Simulation summary

| Crystal | Symmetry | Case | Functional | Remark | E_surf [J/m2] | lab value |
|---|---|---|---|---|---|---|
| LiFeAs (lithium iron arsenide) | No. 129 | (100) slab, 5.7 Å film | DFT (PBE) | - | 1.1 | - |
| CdO2Zn(11-20) surface | No. 156 | 6.8 Å film | DFT (PBEsol) | - | 0.8 | - |
| FeB-type NiY(010) surface | No. 62 | 6.1 Å film | DFT (PBE) | doubtful: it includes the strain energy of another functional's geometry | 1.3 | - |
| HfN2Ti(100) surface | No. 129 | 6.3 Å film | SCAN | doubtful: it includes the strain energy of another functional's geometry | 2.9 | - |
| Mo2Nb2W3(100) surface | No. 12 | 9.9 Å film | DFT (PBE) | doubtful: it includes the strain energy of another functional's geometry | 3.1 | - |
| Cr3GeN(100) surface | No. 113 | 7.9 Å film | DFT-LDA | doubtful: it includes the strain energy of another functional's geometry | 2.6 | - |
| InN2Y(110) surface | No. 123 | 4.8 Å film | DFT (PBE) | doubtful: it includes the strain energy of another functional's geometry | 0.7 | - |
| wurtzite CdTe | P63mc | (10-10) surface, 15.9 Å film | PET-OMAD-S (machine-learned potential) | - | 0.2 | - |
| ScSi4V(110) surface | No. 22 | 8.4 Å film | revPBE | doubtful: it includes the strain energy of another functional's geometry | 1.7 | - |
| γ''-NbNi3(100) surface | No. 139 | 3.6 Å film | DFT (PBEsol) | doubtful: it includes the strain energy of another functional's geometry | 2.8 | - |
| HfO4W(010) surface | No. 65 | 10.4 Å film | DFT (PBEsol) | - | 1.0 | - |
| ZrO2 (zirconium oxide) | No. 62 | (010) slab, 3.4 Å film | SevenNet-0 (machine-learned potential) | - | 0.8 | ZrO2 (phase not stated): mean surface energy 0.6 J/m² |
| wurtzite AgBr | P63mc | (11-20) surface, 17.4 Å film | DFT-LDA | - | 0.1 | - |
| orthorhombic Ag3Sn(100) surface | - | 4.8 Å film | PBE+D3 | doubtful: it includes the strain energy of another functional's geometry | 1.1 | - |
| L12 LaPd3 | Pm-3m | (111) surface, 12.2 Å film | DFT (r2SCAN) | - | 1.2 | - |
| beta-Ga2O3 | C2/m | (100) surface, 11.9 Å film | vdW-DF2 | doubtful: it includes the strain energy of another functional's geometry | 0.5 | - |
| PdSiW(001) surface | No. 62 | 3.7 Å film | DFT (PBE) | - | 1.7 | - |
| Fe2SeTe | Pmmn | (100) surface, 3.9 Å film | DFT (PBEsol) | - | 0.4 | - |
| FeB-type titanium monosilicide(001) surface | No. 62 | 12.4 Å film | DFT (PBEsol) | - | 2.7 | - |
| BaCd2P2(11-20) surface | No. 164 | 8.9 Å film | DFT (PBE) | - | 0.6 | - |
| CaAl2Si2-type BaCd2As2 | P-3m1 | (10-11) surface, 6.9 Å film | DFT (r2SCAN) | - | 0.7 | - |
| Al2AsInSb2(100) surface | No. 119 | 8.6 Å film | LAK | doubtful: it includes the strain energy of another functional's geometry | 0.6 | - |
| HfO2 (hafnium dioxide) | No. 29 | (100) slab, 5.2 Å film | DFT (PBE) | doubtful: it includes the strain energy of another functional's geometry | 1.2 | - |
| LaNi2P2(100) surface | No. 139 | 4.0 Å film | DFT-LDA | - | 1.6 | - |
| AlCu(10-10) surface | No. 166 | 5.6 Å film | DFT (PBEsol) | - | 1.2 | - |
| LiAgSe | P21 | (100) surface, 8.2 Å film | PET-OMat-S (machine-learned potential) | - | 0.3 | - |
| AlAs5In4(11-20) surface | No. 160 | 4.2 Å film | DFT (PBEsol) | - | 0.5 | - |
| Heusler MnNi2Sb(110) surface | No. 225 | 8.3 Å film | DFT-LDA | - | 1.3 | - |
| TiCo6Ge6 | P6/mmm | (10-11) surface, 3.8 Å film | PET-OMat-S (machine-learned potential) | - | 1.3 | - |
| Cd2MgO2S2Zn(110) surface | No. 38 | 7.0 Å film | DFT (PBE) | - | 0.6 | - |
| TaNi3 | Pmmn | (100) surface, 4.3 Å film | SevenNet-l3i5 (machine-learned potential) | - | 1.5 | - |
| C49 titanium disilicide(001) surface | No. 63 | 7.1 Å film | DFT (PBE) | doubtful: it includes the strain energy of another functional's geometry | 1.6 | - |